Simulation summary

Compound & Symmetry & System & Theory & Remark & Result \\
\hline
AgCd2InSe4 & I-42m & N on Se's site & DFT-HSE06 & further charges may be stable & (0/−) acceptor level above the valence band 0.20 eV; (0/−) acceptor level below the conduction band 0.99 eV \\
chalcopyrite ZnSnN$_{2}$(110) surface & - & ZnSnN$_{2}$-terminated, with ZnSnN$_{2}$ beneath & DFT-r2SCAN & - & occupied surface-state energy referenced to the valence band top 0.15 eV; mean in-plane tensile surface stress -0.4 N/m \\
W0.872Hf0.128S2 & R3m & random alloy & r2SCAN+rVV10 & The semilocal gap was 0.10 eV narrower at other k-points than at the end members' valleys, so the gap is too wide by about that & mean separation between nearest-neighbor tungsten and sulfur atoms 2.41 Å; mean separation between nearest-neighbor hafnium and sulfur atoms 2.51 Å \\
Cr$_{3}$IrN(110) surface & #221 & terminated by half a plane of Cr, with CrIrN beneath & DFT-r2SCAN & - & specific surface energy 2.51 J/m^2 \\
MnTiVSe2S2 & Cm & (010) surface, ending in MnTiVSe2S2 over MnTiVSe2S2, from the bulk band edges & DFT-r2SCAN & - & IP 5.39 eV \\
ordered Hg$_{0.25}$Cd$_{0.75}$Se(110) surface & #215 & HgCdSe$_{2}$-terminated, with Cd$_{2}$Se$_{2}$ beneath, from the bulk band edges & DFT-HSE06 & - & IP 6.20 eV \\
HfSnO$_{4}$ & #65 & oxygen vacancy ($\mathrm{V_{O}}$), most favourable growth environment for this defect, position 4i, (x, y, z) = (0, 0.31, 0) & r2SCAN with HSE06 band edges & - & formation energy in the +2 charge state with the Fermi level at the valence band maximum -2.89 eV; formation energy in the +1 charge state with the Fermi level at the valence band maximum -0.42 eV; formation energy in the 0 charge state with the Fermi level at the valence band maximum 2.08 eV; formation energy in the -1 charge state with the Fermi level at the valence band maximum 6.13 eV; formation energy in the -2 charge state with the Fermi level at the valence band maximum 10.32 eV \\
NbTcS$_{4}$ & #6 & - & r2SCAN+rVV10 & - & single-layer thickness (outermost atoms, center to center) 3.17 Å; layer strain upon isolation from the bulk 0.0 %; repeat distance per layer in the bulk 6.17 Å; nearest atom-pair distance across the interlayer gap 3.54 Å \\